DFT results

[hybrid DFT (HSE06)] PbAt2 (R-3m), sheet, 2 layers: ionisation energy = 6.3 eV
[hybrid DFT (HSE06)] Hf3 S2 Se1 Te3, nanosheet (remark: doubtful): ionisation energy = 5.1 eV
[MVS] VPt2SSe5 (Cm), sheet, 2 layers (remark: doubtful): ionisation energy = 5.7 eV
[hybrid DFT (HSE06)] ordered PbSe0.5Te0.5 (Pmn21), (100) surface, 11.1 Å film: ionisation energy = 4.9 eV
[PBEsol+U] SrMnF6 (R-3m), (11-20) surface, 3.6 Å film: ionisation energy = 8.7 eV
[hybrid DFT (HSE06)] SnSiGe2 (Imm2), (110) surface, 3.9 Å film, hydrogen-capped: ionisation energy = 6.1 eV
[DFT (r2SCAN)] Ga5N2P2Sb (R3m), (11-20) surface, 7.3 Å film: ionisation energy = 4.6 eV
[DFT (PBEsol)] Na2TiO3, (001) film, about 8 Å thick: ionisation energy = 5.0 eV
[DFT (PBEsol)] Ag1 In1 Te3 Zr1 (P21/m), (010) surface, 4.1 Å film: ionisation energy = 5.4 eV
[HSE12] Ag1 B1 Hg2 Se4 (I-4), (100) surface, 11.5 Å film: ionisation energy = 6.1 eV
[DFT (r2SCAN)] Cu2 Hf1 Se2 Te1 (C2/m), (110) surface, 3.8 Å film: ionisation energy = 5.6 eV
[r2SCAN+D3(BJ)] H1 Rb1 S1 (R3m), (11-20) surface, 12.9 Å film: ionisation energy = 4.8 eV
[AM05] S4 Sn1 Zr1, nanosheet: ionisation energy = 6.5 eV
[DFT (r2SCAN)] β-B2O3 (Cmc21), (010) surface, 6.9 Å film: ionisation energy = 8.3 eV
[SCAN] F2 H1 Na1 (Pnnm), (001) surface, 5.2 Å film: ionisation energy = 8.2 eV
[r2SCAN+D3(BJ)+SOC] As1 S2 Sb2 (C2/m), nanosheet, 1 layer: ionisation energy = 4.6 eV
[hybrid DFT (HSE06)] ordered Mg0.4Zn0.6S (Imm2), (100) surface, 5.8 Å film: ionisation energy = 6.8 eV
[PBEsol+D3(BJ)] Al1 As5 B1 Ga3 (Cm), (010) surface, 5.8 Å film: ionisation energy = 5.1 eV
[rVV10] Cl2 H1 La1 (R3m), nanosheet, 2 layers (remark: doubtful): ionisation energy = 7.7 eV
[HSE06+D3] As2 O3 (P21), nanosheet, 2 layers: ionisation energy = 6.7 eV
[DFT (r2SCAN)] cotunnite-type EuCl2, (010) surface, 8.8 Å film: ionisation energy = 3.9 eV
[DFT (PBEsol)] Ge1 O6 Pb1 Te1 (P312), (11-20) surface, 7.7 Å film: ionisation energy = 7.2 eV
[r2SCAN+D3(BJ)] GaBNP (C2/m), sheet, 2 layers: ionisation energy = 5.5 eV
[MS-PBEl] ordered PtS1.5Se0.5, nanosheet (remark: doubtful): ionisation energy = 6.3 eV